DFT results

| Formula | Space group | System | Theory | Remark | Result |
|---|---|---|---|---|---|
| trigonal Pt6Co2Fe | P-31m, #162 | - | r2SCAN | - | bulk elastic modulus 232 GPa |
| rhombohedral ReAl3O6 | R-3, #148 | - | r2SCAN | - | volumetric mass density 6.65 g/cm³; decomposition energy (negative if stable) 149 meV atom⁻¹; cohesive energy 6.24 eV atom⁻¹ |
| cubic Pt7Mg | Fm-3m, #225 | - | r2SCAN | - | volumetric mass density 18.96 g/cm³; decomposition energy (negative if stable) -18 meV atom⁻¹; cohesive energy 5.53 eV atom⁻¹; electronic density of states at the Fermi level N(E_F) 1.14 per eV per atom |
| rhombohedral Bi4Pb3Te6 | R-3m, #166 | - | r2SCAN+rVV10 | - | magnetic moment per atom 0.00 μB/atom |
| B2AsP | Pca21 | interstitial H | r2SCAN+rVV10 | may include the filling of a band | binding energy of an extra hydrogen atom to the host lattice -2.38 eV |
| Ni3B | Pnma | (001) surface, no spin | r2SCAN+rVV10 | - | surface energy 2.90 J/m^2 |
| orthorhombic Al2Co3FeThY | Pmma, #51 | - | r2SCAN | - | shear modulus G 37 GPa; elastic modulus 97 GPa |
| tetragonal Nb2Zr2NaGe2O | P4/nmm, #129 | - | PBEsol | - | volumetric mass density 6.50 g/cm³; decomposition energy (negative if stable) 125 meV atom⁻¹; electronic density of states at the Fermi level N(E_F) 0.42 per eV per atom |
| orthorhombic Zn5CdCs2O7 | Pmn2_1, #31 | - | HSE06 | - | calculated energy band gap 2.34 eV |
| monoclinic Cu16BiY7O32 | P2, #3 | - | HSE06 | - | volumetric mass density 6.41 g/cm³ |
| 2H-WSeS | - | - | optB86b-vdW | - | volumetric mass density 8.48 g/cm³; decomposition energy (negative if stable) 6 meV atom⁻¹ |
| tetragonal Nb11Ba4Rb2O22 | I4/mmm, #139 | - | r2SCAN | - | volumetric mass density 6.35 g/cm³; decomposition energy (negative if stable) 9 meV atom⁻¹; cohesive energy 6.44 eV atom⁻¹; electronic density of states at the Fermi level N(E_F) 0.17 per eV per atom |